Computed values

cubic O3Y2, O(i) defect, charge -1, spin 1/2, about C1 symmetry, nucleus: Y with 6 O at 2.24 to 2.32 Å, 3.96 Å from the atom with the most spin / DFT-HSE06 (remark: this charge is never the stable one; the isotropic part lacks core polarization) / isotropic ⁸⁹Y hyperfine coupling a -0.88 MHz / axial ⁸⁹Y hyperfine coupling b (A∥ = a + 2b) -0.70 MHz